Calculated properties

Dy<sub>2</sub>Pd<sub>3</sub>Sb<sub>4</sub> (P4bm, No. 100), NSP calculation by r2SCAN+rVV10 => formation energy from the elements -0.85 eV atom⁻¹
In<sub>2</sub>MoO<sub>5</sub> (P1, No. 1) by r2SCAN+U => formation energy from the elements -1.91 eV atom⁻¹